Simulation summary

When ZnIn2Ge3O10 in Amm2 is calculated with r2SCAN, the heat of formation is -1.7 eV per atom.
We ran r2SCAN on orthorhombic BeSiP2 in Pna2_1, no. 33 and found that its heat of formation is -0.4 eV per atom.
When tetragonal Be4Sb2Te3 in P-4m2, no. 115 is calculated with r2SCAN, the heat of formation is -0.3 eV per atom.
We ran r2SCAN on rhombohedral titanium mercury oxide (Ti2HgO) in R-3m, no. 166 and found that its heat of formation is -1.4 eV per atom.